Calculated properties

Q: What does ωB97M-V//ωB97X-D3(BJ) give for the gas-phase reaction HfCpCl3 + cyclo[OSiH2OSiH2OSiH2OSiH2] → Hf(OSiH2OSiH2OSiH2OSiH2Cl)CpCl2 (second reactant: a molecular model of a siloxane ring of four Si; surface modeled: silica) (remark: not checked against measurements; part of the path wasn't followed, so the barrier may be higher)?
A: The transition-state enthalpy at 298 K (relative to the separated reactants, singlet path) is 51.1 kJ/mol.

Q: What does HISS + transition-state theory with r2SCAN prefactors give for O-site vacancy in an amorphous InGaZnO$_4$ model cooled at 270 K/ps (site average) (remark: a learned potential made the glass; not checked against measurements)?
A: The log10 of the lowest-barrier hop's rate per second (charge +2, the vacancy moves, at 100 °C) is 2.9, the log10 of the lowest-barrier hop's rate per second (charge +2, the vacancy moves, at 250 °C) is 5.8 and the log10 of the lowest-barrier hop's rate per second (charge +2, the vacancy moves, at 400 °C) is 7.3.

Q: What does r²SCAN give for an O atom (bonded to 1 Ga and 3 Zn; 2.60 Å from the defect) at interstitial H (charge -1; as H on metal; nearest metals Ga at 1.6 Å, Zn at 1.9 Å, Zn at 2.3 Å, In at 3.0 Å and Zn at 3.2 Å) in amorphous In-Ga-Zn oxide (In:Ga:Zn = 1:1:2) (remark: not checked against measurements; a learned potential made the glass; usually not the lowest form at this charge; includes a lasting rearrangement of the glass; without the cell's charged background, about 0.2 eV higher per unit of positive charge; with the core hole its sign may differ)?
A: The initial-state O 1s binding-energy shift (relative to its element's mean in the defect-free film) is 0.71 eV and the initial-state O 1s binding-energy shift (relative to the same atom without the defect) is -0.08 eV.

Q: What does HSE give for a Si vacancy near the interface of SiO2 on Si(001) under 1.5% biaxial tension (2.1 Å into the Si from interface 1, Si coordination 4) (remark: one site in one model; a metastable level; the defect moves or rebonds away from this site; includes a wider rearrangement of the stack; this method missed its lab check)?
A: The transition level above valence band of Si (+2/+1) is 0.20 eV, the transition level below conduction band of Si (+2/+1) is 0.67 eV, the transition level above valence band of amorphous SiO2 (+2/+1) is 3.71 eV, the transition level below conduction band of amorphous SiO2 (+2/+1) is 3.76 eV, the transition level above valence band of Si (+1/0) is 0.06 eV and the transition level below conduction band of Si (+1/0) is 0.81 eV.